First-principles data

- a 5-layer stack of MoS2 in AbA BcB AbA BcB CaC stacking, sites lettered from the bottom, anions in capitals: rev-vdW-DF2 with spin-orbit coupling (remark: not checked against measurements) absolute Γ-point VBM position (referenced to the vacuum above) -5.603 eV, share of the VBM partial charge density in layer 1 from the bottom 4 %, share of the VBM partial charge density in layer 2 from the bottom 20 %, share of the VBM partial charge density in layer 3 from the bottom 31 %, share of the VBM partial charge density in layer 4 from the bottom 33 %, share of the VBM partial charge density in layer 5 from the bottom 11 %
- van der Waals stack of 5 WS2 sheets in the order AbA, BcB, AbA, CaC, AbA, anion positions in capital letters, lowest atomic plane first: r2SCAN+rVV10 (remark: not checked against measurements) absolute Γ-point VBM position (referenced to the vacuum above) -5.310 eV, share of the VBM partial charge density in layer 1 from the bottom 9 %, share of the VBM partial charge density in layer 2 from the bottom 38 %, share of the VBM partial charge density in layer 3 from the bottom 35 %, share of the VBM partial charge density in layer 4 from the bottom 14 %, share of the VBM partial charge density in layer 5 from the bottom 3 %